Computed values

Compound & Space group & System & Theory & Remark & Result \\
\hline
elementary step CH3C(C)C(CH2)CH2* + O* → CH3C(C)C(CH)CH2* + OH* on Ru(10-15) & - & - & harmonic transition-state theory on rev-vdW-DF2 & this method missed its lab check on barriers; a much lower path may exist & common logarithm of the rate constant of the forward reaction in s⁻¹ per site, at 200 °C and unit coverages -5.8; common logarithm of the rate constant of the forward reaction in s⁻¹ per site, at 300 °C and unit coverages -2.6; common logarithm of the rate constant of the forward reaction in s⁻¹ per site, at 400 °C and unit coverages -0.3; log10 of the reverse rate coefficient in s⁻¹ per surface site at 300 °C, for unit coverages of the reacting species 1.4 \\
bond scission of adsorbed BHBr2 that gives BHBr* and Br* on tungsten (110) & - & - & harmonic transition-state theory on rev-vdW-DF2 & this method missed its lab check on barriers & lg(k_fwd/s⁻¹) at 200 °C 12.1; lg(k_fwd/s⁻¹) at 300 °C 12.2; lg(k_fwd/s⁻¹) at 400 °C 12.3; log10 of the reverse rate coefficient in s⁻¹ per surface site at 300 °C, for unit coverages of the reacting species 2.2; base-10 logarithm of the reactive sticking coefficient at 300 °C 0.0 \\
NaCl-type MgO with 3 Be substituted for Mg per 16 formula units & - & lowest-energy configuration found, zero stress, space group Cm, pseudocubic axes with a ≤ b ≤ c & r2SCAN+rVV10 & this method missed its lab check & soft TO mode frequency for E ∥ a 385 1/cm; soft phonon frequency for polarization along b 438 1/cm; soft-mode wavenumber along c 438 1/cm; fraction of the a-axis ionic permittivity due to the soft mode 0.16; soft-mode share of the b-axis lattice permittivity 0.08; soft-mode dielectric strength normalised to the sum over all polar phonons (E ∥ c) 0.08 \\
aqueous Sn-O scission with HF as the etching species (Sn(OH)3-OSn(OH)3 cluster for SnO2) & - & 3 extra explicit H2O, [etchant] = 1 M, incoming ligand coordinates to the metal first & LC-ωPBE-D3(BJ)/SMD//B3LYP-D4 & this method missed its lab check; includes the metal's uptake of water; the metal may hold too few waters; forms with a further bridge, which can be much lower, were left out & Gibbs free energy of the reactant complex relative to the separated reactants at 25 °C -72.0 kJ/mol; free energy of TS1 with respect to the isolated reactants at 25 °C (Sn–F formation with 2 H transfers) -52.2 kJ/mol; relative free energy of the pre-cleavage intermediate carrying a new non-aqua ligand on the metal (25 °C, sum of isolated reactants set to zero) -110.7 kJ/mol; G_rel(TS2) at 25 °C (Sn–O bond rupture, isolated reactants = 0) -61.8 kJ/mol; Gibbs energy ΔG of the post-reactive complex relative to the reactants at infinite separation (25 °C) -82.2 kJ/mol \\
one Sb atom on free-standing monolayer 1H-MoSe2 with one Mo vacancy & - & - & HSE06+rVV10 on r2SCAN+rVV10 geometries & not checked against measurements; the top is a crossing of two electronic states; a trap on the path costs more to leave; assumes that the spin changes freely; leaving the opening costs more & cross-layer diffusion barrier starting at the landing site 1.09 eV \\
gas-phase dissociative ionization e⁻ + Si(NH2)(OMe) → Si(NH2)⁺ + OCH3 + 2 e⁻ & - & - & r2SCAN-D4//ωB97X-D3(BJ) & not checked against measurements & thermochemical threshold at 0 K 11.36 eV \\
B–Cl pair (neutral atoms, isolated) & - & vs. Ecm, classical scattering on the repulsive part of V(r), lowest state found & scalar-relativistic CCSD(T) & not checked against measurements & momentum transfer cross-section σmt at a collision energy of 100 eV 1.97 Å²; momentum transfer cross-section σmt at a collision energy of 300 eV 0.962 Å²; momentum transfer cross-section σmt at a collision energy of 1000 eV 0.379 Å²; momentum transfer cross-section σmt at a collision energy of 3000 eV 0.137 Å² \\
the gas-phase reaction MoCl5 + SiH(NH2)3 → MoHCl4 + SiCl(NH2)3 & - & second reactant: a molecular model of a hydride on nitride; surface modeled: silicon nitride & ωB97M-V//ωB97X-D3(BJ) & not checked against measurements & activation enthalpy at 298 K relative to the separated reactants on the doublet surface -10.1 kJ/mol \\
clean Cu(111) & - & reaction Hf(NMe2)4 → Hf(NMe2)3* + NMe2* (Hf(NMe2)4 = tetrakis(dimethylamido)hafnium) at a full inhibitor layer of hexafluoroacetylacetone (enol) (bound by Hhfac → C5HO2F6* + ½ H2; 2.7 per nm²), 1.48 nm² slab cell, gas phase at 10 Pa & transition-state theory on r2SCAN+rVV10 & not checked against measurements; from a constrained structure, not a true saddle; the inhibitors move aside, over an unknown barrier; with estimated vibrations & log10(ν / s⁻¹) of the reaction out of the adsorbed state at 250 °C 9.9; common logarithm of the forward reaction rate coefficient (per second, from the adsorbed state) at 250 °C -7.9 \\
clean Ir(111) & - & surface Ir atom (bonded to 9 Ir, and to N of the adsorbate; 0.1 Å above the adsorbate-free surface's top heavy atom; one of 2 alike) beside intact adsorbed NH2, θ = 0.98 nm⁻² & r2SCAN on r2SCAN+rVV10 geometries & - & atoms-in-molecules (AIM) charge on Ir in the ground state 0.12 e; Ir Bader charge (core-hole state, incl. hole charge) -0.03 e \\
cluster of 6 Mo atoms on the bare (010) surface of α-MoO3 & - & lowest in energy among the heaped or upright isomers & r2SCAN+rVV10 & an atom lies within the surface & min. d(Mo–Mo), intracluster 2.39 Å; shortest distance to a surface O atom 1.94 Å; overall charge state of the cluster from Bader charge analysis 6.59 e; μ_spin(cluster), Hirshfeld 0.0 Bohr magnetons; adhesion energy from a single-point free-cluster reference at the supported geometry (positive if bound) 18.85 eV \\
CsCl-structure IrAl(110) / 7-plane Ti-terminated rock-salt TiN(111) / CsCl-structure IrAl(110) & - & written from the bottom layer up, lattice-matched with 6:10:6 surface cells, strains up to 1.3%, close-packed rows misoriented by 19° at the lower interface and 19° at the upper & r2SCAN meta-GGA & this method missed its lab check; an idealized interface & adhesive work between TiN and the IrAl above it 4.17 J/m2 \\
gallium zinc oxide (amorphous, 2 Ga per 1 Zn) & - & O atom (bonded to 2 Ga and 1 Zn at 1.81 to 2.07 Å), quenched sample no. 2, free of defects & LAK on r2SCAN geometries & such values missed their lab check; a learned potential made the glass & ¹⁷O NMR quadrupolar coupling parameter C_Q 4.89 MHz \\
interstitial N at the coincidence interface of C54 TiSi2(001) with Si-terminated 3C-SiC(111) & - & one solute atom per 0.59 nm², matched at 3:7 surface cells, rotated by 10.7°, SiC strained by 1.6% and 1%, with a the shortest axis and c the longest & r2SCAN meta-GGA & not checked against measurements; an idealized interface, with no sites tried inside the SiC & free-surface segregation energy from an interstitial site in bulk TiSi2 (negative if bound), solute on the TiSi2 fracture surface -2.26 eV \\
initially bare anatase TiO2(101), after replacing 1.7 O per nm² by S & - & A = 1.16 nm² per surface cell & r2SCAN+rVV10 & - & number of broken back bonds per cell 0.0 \\
SiHF3* → SiHF2* + F* on C49 TiSi2(021) (Si-terminated, a < c < b setting) & - & - & rev-vdW-DF2 & this method missed its lab check & activation energy (Ea) relative to the adsorbed reactant state 0.55 eV; ETS − E(gas-phase reactant) 0.34 eV \\
α-cristobalite SiO2(101) with 4.9 single silanols per nm² & - & band of the O-H stretch of hydrogen-bonded OH bonded to Mo and Si (one mode per cell) at the reacting site after the step Mo(CO)6 → Mo(CO)5* + CO, 1.6 nm² cell & r2SCAN+rVV10 & not checked against measurements; the product may have lower forms & IIR per cell (E ⊥ surface) 1.6 km/mol \\
Gd- and Nb-codoped o-Hf0.5Zr0.5O2 (Pca2₁), Gd at 12.5% and Nb at 12.5% of the cation sublattice & - & 0 GPa, Hf12Zr12Gd4Nb4O64 quasirandom supercell, single configuration, single domain, 1-axis on the long axis, 3-axis on the polarization vector as defined from cubic fluorite & DFT (PBEsol) & not checked against measurements; uncertain, as one strain is very soft & d33 -3.2 pm/V; d31 -4.7 pm/V; d32 -2.6 pm/V; d15 -4.2 pm/V; d24 11.0 pm/V \\
Zr–In pair (neutral atoms, isolated) & - & lowest electronic state found, relative to the separated-atom limit & scalar-relativistic r2SCAN & not checked against measurements; r2SCAN's free Zr atom has a configuration that isn't the lowest in CCSD(T) & two-body interaction energy at 1.8 Å separation 9.438 eV; two-body interaction energy at 2 Å separation 3.737 eV; two-body interaction energy at 2.2 Å separation 0.591 eV; two-body interaction energy at 2.4 Å separation -0.953 eV; two-body interaction energy at 2.6 Å separation -1.588 eV \\
noncentrosymmetric orthorhombic Pca2₁ polymorph of ZrO2 & - & coherent (nucleation-free) switching via the tetragonal phase, (111) film, -1% biaxial strain & DFT (PBEsol) & the same calculation in r2SCAN+rVV10 missed its lab check; real films switch at far lower fields & intrinsic coercive field from the maximum slope of the switching path, forward 10.3 MV/cm; backward-switching intrinsic Ec, from the steepest gradient of the energy–polarization path 10.3 MV/cm \\
the gas-phase dissociative electron attachment e⁻ + GaMe(O2CH) → Ga(O2CH)⁻ (rearranged) + CH3 & - & - & ωB97M-V//ωB97X-D3(BJ) & not checked against measurements & thermochemical threshold at 0 K 0.95 eV \\
MoI* + * → Mo* + I* on Mo(111), with * a surface site & - & - & r2SCAN+rVV10//rev-vdW-DF2 & this method puts whole depositions too far uphill & reaction energy E_rxn, non-interacting separate adsorbates -0.10 eV \\
gas-phase ion-pair formation e⁻ + Zn(OMe) → Zn⁺ + OCH3⁻ + e⁻ & - & - & CCSD(T)//ωB97X-D3(BJ) & not checked against measurements & thermochemical threshold at 0 K 9.09 eV \\
Zr4Al3 & P6/mmm & zirconium antisite on the aluminum site & LAK + defect scattering theory & not checked against measurements & direction-averaged residual resistivity per atomic percent in the dilute limit 57.5 μΩ cm per at.% \\
one Zn atom filling a single Nb vacancy 0.7 Å beneath the Si-terminated (10-12) facet of NbSi2 & - & - & BEEF-vdW on rescaled rev-vdW-DF2 geometries & the same calculation in rev-vdW-DF2 missed its lab check on pure metals & formation energy of substitutional Zn on the Nb site (referenced to the elemental solids) 1.61 eV; energy of the impurity at this site relative to the same kind of site 4.1 Å deep (negative means more stable here) -2.09 eV \\
CH3C(C)CH(ads) → CH2C(C)CH(ads) + H(ads) on ε-TaN(10-11) (N termination) & - & - & optB88-vdW//rev-vdW-DF2 & the same calculation in rev-vdW-DF2 missed its lab check & activation energy (Ea) relative to the adsorbed reactant state 1.28 eV \\
clean MgO(100) surface & - & etch step *Mg + *OH + HCl(g) → *Mg-Cl + H2O(g) (HCl turning OH into H2O; once the site has reacted with 1 HCl), 1.41 nm² slab model & r2SCAN+rVV10 & not checked against measurements & E_ads of the reactant (negative if bound) -0.77 eV; overall reaction energy (isolated reactants to isolated products) 0.58 eV \\
gas-phase reaction BH2(NiPr2) → BH3 + iPrN=CMe2 & - & - & CCSD(T)//PBE0-D3(BJ) & not checked against measurements; the saddle lies below the separated products & single-step enthalpy barrier at 298 K 193.3 kJ/mol \\
amorphous In-Ga-Zn oxide (In:Ga:Zn = 10:1:1) & - & O atom (bonded to 3 In and 1 Zn; 3.44 Å from the defect) at interstitial H (charge -1; as a hydroxyl; nearest metals In at 2.5 Å, In at 2.6 Å, In at 2.8 Å, In at 2.8 Å and Zn at 3.4 Å) & r2SCAN meta-GGA & such values missed their lab check; a learned potential made the glass; it may ionize in a larger cell; metals trap two of the electrons, and in HSE06 such forms are almost never as stable as charge +1 & ¹⁷O NMR quadrupolar coupling parameter C_Q -2.91 MHz; quadrupolar asymmetry 0.81 \\
Cl on O's site in amorphous Ga2O3 & - & at an O site originally bonded to Ga at 1.86 Å, Ga at 1.86 Å, Ga at 1.89 Å & HSE06 (relaxed in HSE06) & a learned potential made the glass; not checked against measurements; one site in one model; may include the glass's own relaxation; includes a lasting rearrangement of the glass & E_CBM - E(+/-) -0.02 eV \\
clean (2×1)-reconstructed Si0.25Ge0.75(001) & - & reaction SiH2Cl2(g) → SiHCl2* + H* (dissociative adsorption) at the two atoms of one dimer (bare Si and bare Si), lateral cell area of 2.51 nm² & r2SCAN+rVV10 & not checked against measurements; one random arrangement of the alloy & reactant adsorption energy (negative if bound) -0.40 eV; overall reaction energy, from the separated reactants to the product -2.35 eV \\
bare monoclinic WO3(001) & - & ordered monolayer of the carboxylic acid C3H6O2 (R-COOH → RCOO* + H*, R = ethyl, H* on a surface anion), 1.84 molecules per nm², 1 per cell & BEEF-vdW on rev-vdW-DF2 geometries & this kind of calculation missed its lab check; such changes were mostly too negative; protons moved, so the layer isn't quite the equation's product & work function change upon coating (vacuum level shift, no band bending) -1.42 eV \\